DFT results

[r2SCAN-D4/SMD//B3LYP-D4] the aqueous cleavage of the Si-Ge bond of Si(OSiH3)2(GeH3)-GeH3 (a cluster model of SiGe under its native oxide) by F⁻, 3 further explicit waters, etchant at 1 mol/L, an alternative to the lowest path found, associative path (remark: this method missed its lab check; ωB97M-V's barriers for Ge and SiGe are far above those from measured etch rates): Δ‡G at 25 °C (greatest increase from the reactants or any preceding local minimum) = 42.5 kJ/mol
[ωB97M-V/SMD//B3LYP-D4] breaking of the Si-N bond in a cluster model of SiCN, Si(NH2)3-N(CH3)SiH3, by HF with H3O⁺ participation in the aqueous phase, microsolvated by 3 additional H2O, c(preassociated etchant) = 1 mol/L, associative path (remark: this method missed its lab check; probably overstates the barrier, as another protonated group would leave first; a lower path may exist; ωB97M-V's Si-N barriers are far below those from measured etch rates): Δ‡G at 25 °C (greatest increase from the reactants or any preceding local minimum) = 41.9 kJ/mol, common logarithm of the transition-state theory (TST) rate per bond per second with 1 molar pre-associated etchant at 25 °C = 5.5